[HSE06 on r2SCAN geometries] amorphous phase of In-Ga-Zn-O with 1:3:2 cation stoichiometry, O atom (bonded to 1 In, 1 Ga and 2 Zn; 3.07 Å from the defect) at an O vacancy (charge +2; the missing O was bonded to 1 In, 1 Ga and 2 Zn; nearest metals Ga at 2.0 Å, Zn at 2.1 Å, Zn at 2.5 Å, In at 2.7 Å and Ga at 3.5 Å) (remark: such values missed their lab check; a learned potential made the glass; includes a lasting rearrangement of the glass): ¹⁷O QCC (C_Q) = 2.28 MHz
[HSE06 on r2SCAN geometries] amorphous phase of In-Ga-Zn-O with 3:1:1 cation stoichiometry, O atom (bonded to 2 In and 1 Ga at 1.81 to 2.15 Å), defect-free, quenched sample 5 (remark: such values missed their lab check; a learned potential made the glass): ¹⁷O QCC (C_Q) = 6.03 MHz
[HSE06 on r2SCAN geometries] amorphous indium-gallium oxide (3:1 In:Ga), O atom (bonded to 2 In and 1 Ga at 1.86 to 2.24 Å), defect-free, quenched sample 5 (remark: such values missed their lab check; a learned potential made the glass; the sign means little, as η is near 1): ¹⁷O QCC (C_Q) = 4.60 MHz
[r2SCAN meta-GGA] amorphous gallium-zinc oxide (1:1 Ga:Zn), O atom (bonded to 2 Ga and 1 Zn; 3.87 Å from the defect) at interstitial H (charge +1; as a hydroxyl; nearest metals Zn at 2.5 Å, Ga at 2.5 Å, Zn at 2.5 Å, Zn at 2.6 Å and Ga at 2.8 Å) (remark: such values missed their lab check; a learned potential made the glass; includes a lasting rearrangement of the glass): ¹⁷O QCC (C_Q) = 4.05 MHz, EFG tensor asymmetry = 0.54
[HSE06 on r2SCAN geometries] amorphous indium-zinc oxide (2:1 In:Zn), O atom (bonded to 2 In and 1 Zn; 3.43 Å from the defect) at an O vacancy holding one H (charge -1; as H on metal; the missing O was bonded to 3 In and 1 Zn; nearest metals In at 1.8 Å, In at 2.3 Å, Zn at 2.7 Å, In at 3.7 Å and In at 3.8 Å) (remark: such values missed their lab check; a learned potential made the glass; it may ionize in a larger cell; metals trap two of the electrons, and in HSE06 such forms are almost never as stable as charge +1): ¹⁷O QCC (C_Q) = 5.27 MHz
[r2SCAN meta-GGA] amorphous InGaZnO4 (cooled at 3 K/ps), O atom (bonded to 2 In, 1 Ga and 1 Zn; 2.91 Å from the defect) at an O vacancy with one H 2.2 Å away (charge -1; as H on metal; the missing O was bonded to 2 Ga and 1 Zn; the metals nearest to the vacant site are Ga at 1.6 Å, Ga at 1.6 Å, Zn at 2.1 Å, Ga at 3.2 Å and Zn at 3.4 Å) (remark: such values missed their lab check; a learned potential made the glass; metals trap two of the electrons, and in HSE06 such forms are almost never as stable as charge +1; the sign means little, as η is near 1): ¹⁷O QCC (C_Q) = 2.37 MHz, EFG tensor asymmetry = 0.94
[r2SCAN meta-GGA] amorphous In-Ga-Zn oxide (In:Ga:Zn = 10:1:1), O atom (bonded to 4 In at 2.12 to 2.30 Å) (the higher in coupling of 2 such), defect-free, quenched sample 7 (remark: such values missed their lab check; a learned potential made the glass): ¹⁷O QCC (C_Q) = 1.41 MHz, EFG tensor asymmetry = 0.85
[LAK on r2SCAN geometries] amorphous indium-zinc oxide (1:5 In:Zn), O atom (bonded to 4 Zn; 3.01 Å from the defect) at interstitial H (charge -1; as a hydroxyl; nearest metals Zn at 2.3 Å, Zn at 2.5 Å, Zn at 2.5 Å, Zn at 2.5 Å and In at 2.8 Å) (remark: such values missed their lab check; a learned potential made the glass; it may ionize in a larger cell; metals trap two of the electrons, and in HSE06 such forms are almost never as stable as charge +1; includes a lasting rearrangement of the glass): ¹⁷O QCC (C_Q) = 2.74 MHz
[HSE06 on r2SCAN geometries] amorphous Ga-Zn oxide (Ga:Zn = 5:1), O atom (bonded to 2 Ga and 2 Zn; to 3 Ga without the defect; 2.52 Å from the defect) at an O vacancy (charge +2; the missing O was bonded to 2 Ga and 1 Zn; nearest metals Zn at 2.2 Å, Ga at 2.4 Å, Ga at 2.9 Å, Zn at 3.3 Å and Ga at 3.3 Å) (remark: such values missed their lab check; a learned potential made the glass; includes a lasting rearrangement of the glass): ¹⁷O QCC (C_Q) = 4.39 MHz
[LAK on r2SCAN geometries] amorphous Ga-Zn oxide (Ga:Zn = 1:5), O atom (of a hydroxyl; neighbours Zn at 2.01 Å (which has 4 O), Zn at 2.04 Å (4 O), Zn at 2.11 Å (4 O); H at 0.992 Å; 0.99 Å from the defect) at interstitial H (charge -1; as a hydroxyl; nearest metals Zn at 2.4 Å, Ga at 2.4 Å, Zn at 2.5 Å, Zn at 2.7 Å and Zn at 2.7 Å) (remark: such values missed their lab check; a learned potential made the glass; metals trap two of the electrons, and in HSE06 such forms are almost never as stable as charge +1; includes a lasting rearrangement of the glass; the sign means little, as η is near 1): ¹⁷O QCC (C_Q) = 3.74 MHz, EFG tensor asymmetry = 0.95
[r2SCAN meta-GGA] amorphous phase of In-Ga-Zn-O with 5:1:3 cation stoichiometry, O atom (bonded to 3 In and 1 Zn; 2.75 Å from the defect) (the higher in coupling of 2 such) at an O vacancy with one H 2.5 Å away (charge -1; as H on metal; the missing O was bonded to 2 In, 1 Ga and 1 Zn; the metals nearest to the vacant site are In at 1.8 Å, In at 1.9 Å, In at 2.7 Å, In at 3.3 Å and Ga at 3.6 Å) (remark: such values missed their lab check; a learned potential made the glass; it may ionize in a larger cell; metals trap two of the electrons, and in HSE06 such forms are almost never as stable as charge +1): ¹⁷O QCC (C_Q) = 1.66 MHz, EFG tensor asymmetry = 0.40
[LAK on r2SCAN geometries] amorphous In2O3, O atom (bonded to 4 In; 3.76 Å from the defect) at interstitial H (charge +1; as a hydroxyl; nearest metals In at 2.6 Å, In at 2.6 Å, In at 2.6 Å, In at 2.7 Å and In at 2.8 Å) (remark: such values missed their lab check; a learned potential made the glass): ¹⁷O QCC (C_Q) = 4.88 MHz
[HSE06 on r2SCAN geometries] amorphous phase of In-Ga-Zn-O with 3:2:1 cation stoichiometry, O atom (bonded to 2 In and 1 Zn; to 2 In and 2 Zn without the defect; 3.17 Å from the defect) at an O vacancy (charge +2; the missing O was bonded to 1 In, 1 Ga and 2 Zn; nearest metals Ga at 2.3 Å, Zn at 2.3 Å, Zn at 2.5 Å, In at 2.6 Å and Zn at 3.1 Å) (remark: such values missed their lab check; a learned potential made the glass): ¹⁷O QCC (C_Q) = 5.37 MHz
[LAK on r2SCAN geometries] amorphous form of Ga2O3, O atom (bonded to 3 Ga; 2.49 Å from the defect) at interstitial H (charge -1; as a hydroxyl; nearest metals Ga at 2.3 Å, Ga at 2.5 Å, Ga at 2.7 Å, Ga at 2.8 Å and Ga at 3.0 Å) (remark: such values missed their lab check; a learned potential made the glass; metals trap two of the electrons; includes a lasting rearrangement of the glass): ¹⁷O QCC (C_Q) = 3.99 MHz
[HSE06 on r2SCAN geometries] amorphous indium-gallium oxide (1:2 In:Ga), O atom (bonded to 2 In and 1 Ga; 3.51 Å from the defect) at an O vacancy (charge 0; the missing O was bonded to 2 In and 2 Ga; nearest metals In at 1.8 Å, Ga at 2.1 Å, Ga at 2.1 Å, In at 2.6 Å and Ga at 3.3 Å) (remark: such values missed their lab check; a learned potential made the glass): ¹⁷O QCC (C_Q) = 5.50 MHz
[HSE06 on r2SCAN geometries] amorphous indium-zinc oxide (1:3 In:Zn), O atom (bonded to 2 In and 2 Zn; to 1 In and 3 Zn without the defect; 3.61 Å from the defect) at interstitial H (charge +1; as a hydroxyl; nearest metals Zn at 2.4 Å, Zn at 2.4 Å, Zn at 2.5 Å, Zn at 2.5 Å and In at 3.0 Å) (remark: such values missed their lab check; a learned potential made the glass; includes a lasting rearrangement of the glass): ¹⁷O QCC (C_Q) = 4.98 MHz
[HSE06 on r2SCAN geometries] amorphous phase of In-Ga-Zn-O with 1:3:6 cation stoichiometry, O atom (bonded to 2 Ga and 1 Zn; 2.88 Å from the defect) at an O vacancy holding one H (charge +1; as H on metal; the missing O was bonded to 1 Ga and 3 Zn; nearest metals Zn at 1.6 Å, Ga at 2.3 Å, Zn at 2.5 Å, Ga at 3.0 Å and Zn at 3.2 Å) (remark: such values missed their lab check; a learned potential made the glass): ¹⁷O QCC (C_Q) = 3.42 MHz
[HSE06 on r2SCAN geometries] amorphous indium-gallium oxide (1:5 In:Ga), O atom (bonded to 1 In and 2 Ga; 2.99 Å from the defect) at an O vacancy with one H 2.9 Å away (charge -1; as H on metal; the missing O was bonded to 4 Ga; the metals nearest to the vacant site are Ga at 1.4 Å, Ga at 1.5 Å, Ga at 2.4 Å, Ga at 3.5 Å and Ga at 3.8 Å) (remark: such values missed their lab check; a learned potential made the glass; metals trap two of the electrons, and in HSE06 such forms are almost never as stable as charge +1): ¹⁷O QCC (C_Q) = 6.27 MHz
[HSE06 on r2SCAN geometries] amorphous phase of In-Ga-Zn-O with 5:1:6 cation stoichiometry, O atom (bonded to 3 In and 1 Zn at 2.02 to 2.18 Å), defect-free, quenched sample 6 (remark: such values missed their lab check; a learned potential made the glass): ¹⁷O QCC (C_Q) = 2.24 MHz
[HSE06 on r2SCAN geometries] amorphous phase of In-Ga-Zn-O with 2:1:2 cation stoichiometry, O atom (bonded to 1 In, 1 Ga and 2 Zn at 1.89 to 2.36 Å), defect-free, quenched sample 5 (remark: such values missed their lab check; a learned potential made the glass): ¹⁷O QCC (C_Q) = 3.02 MHz
[LAK on r2SCAN geometries] amorphous indium-gallium oxide (1:1 In:Ga), O atom (bonded to 2 In and 1 Ga; 3.99 Å from the defect) at an O vacancy (charge +2; the missing O was bonded to 2 In and 2 Ga; nearest metals Ga at 2.0 Å, Ga at 2.1 Å, In at 2.4 Å, In at 2.5 Å and Ga at 3.2 Å) (remark: such values missed their lab check; a learned potential made the glass): ¹⁷O QCC (C_Q) = 3.94 MHz
[HSE06 on r2SCAN geometries] amorphous Ga-Zn oxide (Ga:Zn = 1:2), O atom (bonded to 1 Ga and 2 Zn at 1.82 to 1.94 Å), defect-free, quenched sample 3 (remark: such values missed their lab check; a learned potential made the glass): ¹⁷O QCC (C_Q) = 3.48 MHz
[r2SCAN meta-GGA] amorphous In-Ga-Zn oxide (In:Ga:Zn = 1:4:1), O atom (of a hydroxyl; neighbours In at 2.08 Å (which has 5 O), Ga at 2.13 Å (5 O), In at 2.36 Å (6 O); H at 0.965 Å; 0.97 Å from the defect) at interstitial H (charge -1; as a hydroxyl; nearest metals Ga at 2.5 Å, Ga at 2.7 Å, In at 2.7 Å, In at 2.7 Å and Zn at 2.8 Å) (remark: such values missed their lab check; a learned potential made the glass; metals trap two of the electrons, and in HSE06 such forms are almost never as stable as charge +1; includes a lasting rearrangement of the glass): ¹⁷O QCC (C_Q) = -6.44 MHz, EFG tensor asymmetry = 0.63
[HSE06 on r2SCAN geometries] amorphous indium-gallium oxide (2:1 In:Ga), O atom (bonded to 3 In and 1 Ga at 1.85 to 2.57 Å), defect-free, quenched sample 5 (remark: such values missed their lab check; a learned potential made the glass): ¹⁷O QCC (C_Q) = -2.37 MHz